Calculated properties

hexagonal C₂CaLaNi₈ (P6/mmm); DFT (r2SCAN); calculated band gap 0.00 eV
hexagonal HfPRu (P6̄2m); DFT (PBE); calculated band gap 0.00 eV; vs measured: band gap = 0 eV (hexagonal Fe2P type, a metal, no gap)
monoclinic Br₆GdNa₃ (P2₁/c); r2SCAN+rVV10; calculated band gap 3.44 eV
NaSiH3 (R3m); hybrid DFT (HSE06); calculated band gap 3.18 eV
Th3Pd3As4 (I-43d); hybrid DFT (HSE06); calculated band gap 1.44 eV
tetragonal FHYb (P4/nmm); hybrid DFT (HSE06); calculated band gap 2.34 eV
Ba2YGaO5 (Imma); hybrid DFT (HSE06); calculated band gap 4.42 eV
tetragonal BaCaO₄Ti (I4̄); hybrid DFT (HSE06); calculated band gap 5.90 eV